Calculated properties

[r2SCAN meta-GGA] Bi2Sr4Sb (space group I-42d), Si dopant on a Sb site, 1-in-4 replacement: energy of substitution = 2.61 eV
[HSE06+D3(BJ)] 2H-NbS2 (space group P63/mmc), In dopant on a Nb site, 1-in-8 replacement (remark: doubtful: it includes the strain energy of another functional's geometry): energy of substitution = 3.69 eV
[r2SCAN+rVV10] 211 MAX phase AlV2C, Mo dopant on an Al site, 1-in-8 replacement (remark: doubtful: it includes the strain energy of another functional's geometry): energy of substitution = 1.16 eV
[r2SCAN meta-GGA] Rh7Yb4Sb6 (space group Im-3m), In dopant on a Sb site, 1-in-24 replacement: energy of substitution = 0.57 eV
[SOGGA] Si2GeSn (space group P2/m), In dopant on a Si site (next to 1 Ge and 3 Si), 1-in-16 replacement: energy of substitution = -0.04 eV
[r2SCAN+rVV10] Ag8LaTe6 (space group R-3), Au dopant on an Ag site (7-fold site), 1-in-16 replacement: energy of substitution = 0.13 eV
[HSE06 hybrid DFT] NbO (space group Pm-3m), Rh dopant on a Nb site, 1-in-12 replacement: energy of substitution = 2.46 eV
[HSE06 hybrid DFT] Mo3B2 (space group P4/mbm), Al substituting for Mo (6-fold site), 1 in 18: energy of substitution = 0.88 eV